compound & space group & system & theory & theoretical Eg [eV] & measured \\
\hline
TlCsF3 & Fm-3m & (110) plane strained biaxially by -1.6% & AM05 & 2.07 & - \\
Ni4GeSi & Pmc21 & - & LDA (VWN) & 0.00 & - \\
B11 AgTi & - & +1.5% [100] uniaxial strain, lateral dimensions fixed & TPSS & 0.00 & - \\
gallium(III) sulfide & R-3c & - & HSE06 & 1.25 & Ga2S3 (Cc): band gap = 3.2 eV \\
InK3Cl6 & Fm-3m & P = 4.5 GPa & LDA & 3.99 & - \\
TiSnO2Se & Pmm2 & - & HSE03 & 0.00 & - \\
zinc-blende indium antimonide & - & - & MS2 & 0.00 & band gap = 0.17 eV (zincblende, 300 K) \\
PbSi3C4 & P3m1 & uniaxial [11-20] strain of +0.75% & GW (G0W0 from PBEsol) & 0.85 & - \\
Ga2SeS & R3m & - & HSE06@PBE & 1.87 & - \\
Sr6N2BiAs & Fm-3m & - & HSE06@PBE & 1.31 & - \\
InScN2 & P4/mmm & uniaxial [001] strain of +1% & GW (G0W0 from PBE) & 1.13 & - \\
phenacite-type germanium nitride & - & (0001) plane strained biaxially by +2.4% & GGA-PBEsol & 1.41 & - \\